{"formula": "Bi4TeSe5", "sg": "Cm, No. 8", "xc": "optB86b-vdW", "energy of mixing from Bi2Te3 and Bi2Se3 in the R3m structure [meV/atom]": -0.510}